When RuRhAl₂ (P4/mmm) is calculated with revTPSS, the electronic DOS in a window of about ±0.4 eV centered on the Fermi energy is 0.397 states/eV per atom.
When an In_Pd center (site 1 of 2) in Pd₃Ni₄Ge₄Si (Fmm2) (1-in-6 replacement) is calculated with LDA, the electronic DOS in a window of about ±0.4 eV centered on the Fermi energy is 0.477 states/eV per atom.
When a Va_Hf⁰ center (site 1 of 2) in Hf₃ZrC₄ (R-3m) (32 atoms per supercell) is calculated with PW91, the electronic DOS in a window of about ±0.4 eV centered on the Fermi energy is 0.300 states/eV per atom.
When Ta₃WMo₂ (Amm2) is calculated with r2SCAN, the electronic DOS in a window of about ±0.4 eV centered on the Fermi energy is 0.673 states/eV per atom and the mixing enthalpy with respect to Fmmm W₂Mo and Fmmm Ta₂Mo is -33.15 meV/atom.
When V substituting for Nb in NbCo3 (P63/mmc) (25% V) is calculated with PBE (remark: doubtful), the electronic DOS in a window of about ±0.4 eV centered on the Fermi energy is 0.991 states/eV per atom, the spin polarisation of the electronic states near the Fermi level is -43.06 %, the total magnetic moment per cell is 7.177 μB and the highest spin magnetic moment among all atomic sites is 0.932 μB.
We ran LDA on a Zn_Al center in GaAlCO (P3m1) (1-in-9 replacement) and found that its electronic DOS in a window of about ±0.4 eV centered on the Fermi energy is 0.096 states/eV per atom.
When a Hf_Ti center (next to 3 S and 3 Se) in Ti₃SeS₂ (Cm) (1-in-18 replacement) is calculated with PBEsol, the electronic DOS in a window of about ±0.4 eV centered on the Fermi energy is 0.321 states/eV per atom.
We ran PBE on B11 TiAu and found that its electronic DOS in a window of about ±0.4 eV centered on the Fermi energy is 0.623 states/eV per atom.
We ran AM05 on lanthanum cuprate (Cmce) and found that its electronic DOS in a window of about ±0.4 eV centered on the Fermi energy is 0.156 states/eV per atom.
We ran LDA on Nb₄N₃ (Fmmm) and found that its electronic DOS in a window of about ±0.4 eV centered on the Fermi energy is 0.384 states/eV per atom.
We ran r2SCAN on SnSi₃ (R-3m) and found that its electronic DOS in a window of about ±0.4 eV centered on the Fermi energy is 0.070 states/eV per atom.
We ran LDA on a Ta_Nb⁰ center in VTaNbC₃ (P3m1) (24 atoms per supercell) and found that its electronic DOS in a window of about ±0.4 eV centered on the Fermi energy is 0.405 states/eV per atom.